We ran r²SCAN+rVV10 on RuO4 adsorbed on a full inhibitor layer of HCOOH (bound by HCOOH + OH* → CHO2* + H2O; 1.4 per nm²) on methylated amorphous SiO2 as a model for SiOCH, with 2.8 Si–CH3 nm⁻² and 1.4 OH nm⁻² (1.45 nm² cell) (remark: not checked against measurements; one patch of a glass that a learned potential made; the slab may have a lower form) and found that its E_ads of the molecule (negative = bound) is -0.56 eV.